We ran HISS on an Al vacancy near the interface of SiO$_{2}$ on polar Al$_{0.25}$Ga$_{0.75}$N surfaces (3.9 Å into the Al$_{0.25}$Ga$_{0.75}$N from interface 2 (N-face (000-1) Al$_{0.25}$Ga$_{0.75}$N against SiO$_{2}$), site bonded to 4 N) (remark: one site in one model; shallow levels aren't counted; the defect moves or rebonds away from this site; a broken-symmetry spin state) and found that its equilibrium trap charge state with the Fermi level at E$_{v}$ of Al$_{0.25}$Ga$_{0.75}$N is 4 e and its stable charge state at the CBM of Al$_{0.25}$Ga$_{0.75}$N is -3 e.